Calculated properties

crystal & space group & method & remark & formation energy [eV per atom] \\
\hline
Rb2CaSn & Cmcm & PET-OMAD-S (machine-learned potential) & - & -0.10 \\
SrCa3SiGe & Pm & PET-OMat-S+D3(BJ) (machine-learned potential) & - & -0.57 \\
PtAu3 & P-6m2 & r2SCAN+SOC & doubtful: it includes the strain energy of another functional's geometry & 0.03 \\
TaNb3Ni4Pt4 & Pmm2 & optB88-vdW & doubtful: it includes the strain energy of another functional's geometry & -0.49 \\